DFT results

SiMe3Cl adsorbed on dried amorphous SiO2, with strained, exposed Si and 1.4 free OH per nm², coverage 0.69 per nm², intact; r²SCAN+rVV10 (remark: one small patch, and a learned potential made the glass; the surface is metastable, as it has a lower form); shortest H···Cl hydrogen-bond distance (surface O-H donor): 2.21 angstrom; largest Δr(Si–Cl) upon adsorption: 0.036 angstrom